First-principles data

1. amorphous InGaZnO4, In atom (neighbours O at 2.11, 2.11, 2.18, 2.24, 2.25 and 2.32 Å; nearest metal Zn at 2.93 Å; 4.83 Å from the defect) at an O vacancy (charge +1; the missing O was bonded to 1 Ga and 2 Zn; nearest metals Ga at 1.7 Å, Zn at 2.1 Å, Zn at 2.4 Å, Ga at 3.2 Å and Ga at 3.4 Å): LAK on r2SCAN geometries (remark: a learned potential made the glass; it may ionize in a larger cell; this form is never the stable one in HSE06) s-like net spin within the atom's PAW radius 0.008 electrons, p-orbital spin population in the atom's PAW sphere 0.004 electrons, on-site d spin population (PAW sphere) 0.001 electrons